DFT (r2SCAN) run on amorphous InGaZnO4, Ga atom (bonded to 4 O; 1.62 Å from the defect) at an O vacancy (charge +2; the missing O was bonded to 2 Ga and 1 Zn; nearest metals Ga at 1.6 Å, Zn at 1.9 Å, Zn at 2.5 Å, Ga at 2.8 Å and Zn at 3.1 Å) (remark: such values missed their lab check; a learned potential made the glass; includes a lasting rearrangement of the glass) finished: ⁷¹Ga NMR quadrupolar coupling parameter C_Q = -15.2 MHz, asymmetry parameter η of the electric field gradient tensor = 0.60